At the r²SCAN0 level, Hg₂MgS₃ (Cm) (Imm2-ordered) shows a computed band gap E_g of 2.3 eV.